SrLaAlS4 in #11, electrons in the conduction band by HSE06 + SOC => highest power factor over relaxation time (with a coefficient of at least 100 microvolt per K, 300 K) 3.1 ×10¹⁰ W/(m K² s)